Computed values

L12 Pt₃Ag (Pm-3m) (+1% uniaxial strain parallel to [110]) was studied in PET-OMAD-S (machine-learned potential), where its strain-induced change in total energy equals 0.812 meV/atom and its longitudinal stress in uniaxial tension (+) or compression (−) equals 1.670 GPa. Hf1 S2 Te2 W1 (P-3m1) (biaxially strained by -1% in the (0001) plane) was studied in r2SCAN+D3(BJ) (remark: doubtful), where its strain-induced change in total energy equals 3.222 meV/atom. Li1 Nb1 Pt2 (P4/mmm) (+2% biaxial (001) strain at constant perpendicular cell length) was studied in SevenNet-0 (machine-learned potential), where its strain-induced change in total energy equals 9.832 meV/atom and its direction-averaged in-plane stress σ_ip (positive for tension) equals 4.628 GPa. Within Stillinger-Weber (force field), Zn2SSe (Cm) (+1% uniaxial strain along [100], other dimensions held) is found to have a strain-induced change in total energy of 0.755 meV/atom and a longitudinal stress in uniaxial tension (+) or compression (−) of 1.137 GPa. tetragonal CaTiO₃ (+0.8% uniaxial strain parallel to [100]) was studied in rigid-ion Morse (force field), where its strain-induced change in total energy equals 0.539 meV/atom and its longitudinal stress in uniaxial tension (+) or compression (−) equals 1.913 GPa. ordered Bi₂Se₁.₅Te₁.₅ (R3m) (+0.8% uniaxial strain parallel to [11-20]) was studied in r2SCAN+D3(BJ), where its strain-induced change in total energy equals 0.368 meV/atom and its longitudinal stress in uniaxial tension (+) or compression (−) equals 0.480 GPa. orthorhombic tridymite (SiO₂) (C222₁) (+2% uniaxial strain parallel to [100]) was studied in Tersoff (force field), where its strain-induced change in total energy equals 1.446 meV/atom and its longitudinal stress in uniaxial tension (+) or compression (−) equals 1.474 GPa. Within PET-OMat-S (machine-learned potential), Nb3 Si2 (P4/mbm) (biaxially strained by -2% in the (110) plane) is found to have a strain-induced change in total energy of 13.51 meV/atom and a direction-averaged in-plane stress σ_ip (positive for tension) of -6.900 GPa. Within PET-OMAD-S (machine-learned potential), Sn4Si3Ge (P3m1) (+1.5% biaxial strain in the (0001) plane, other dimensions held) is found to have a strain-induced change in total energy of 4.959 meV/atom and a direction-averaged in-plane stress σ_ip (positive for tension) of 1.869 GPa. ordered Pt₂AgIn₀.₅Ga₀.₅ (P4/mmm) (biaxially strained by +1% in the (001) plane) was studied in PET-MAD-S 1.6 (machine-learned potential), where its strain-induced change in total energy equals 1.606 meV/atom and its direction-averaged in-plane stress σ_ip (positive for tension) equals 1.536 GPa. Within GFN1-xTB (tight binding), C1 Si3 Sn4 (Amm2) (biaxially strained by +1% in the (001) plane) is found to have a strain-induced change in total energy of 0.967 meV/atom and a direction-averaged in-plane stress σ_ip (positive for tension) of 0.684 GPa. O6 Pd3 Zn1 (Cmmm) (-0.5% uniaxial strain parallel to [010]) was studied in PET-OMAD-S (machine-learned potential), where its strain-induced change in total energy equals 0.190 meV/atom and its longitudinal stress in uniaxial tension (+) or compression (−) equals -1.179 GPa.